TiSeTe (P63mc); r²SCAN (remark: doubtful: it includes the strain energy of another functional's geometry); formation enthalpy: -1.1 eV atom⁻¹
disodium telluride (P4/nmm); HSE; theoretical E_gap: 2.4 eV
Pt5Mn (Cmmm), -2% isotropic strain within the (010) plane; PET-OMat-S (machine-learned potential); volume per atom: 15 Å^3/atom
vanadia (P-1), at a pressure of 6 GPa; r²SCAN; (V − V0)/V0: -10.95 %